InGaZnO$_4$ in a low-density amorphous state at 4.75 g/cm³, In atom (bonded to 5 O at 2.09 to 2.16 Å), defect-free, quenched sample 6 | LAK on r2SCAN geometries (remark: such values missed their lab check, which had only other elements; a learned potential made the glass) | QCC C_Q for In-115: 199 MHz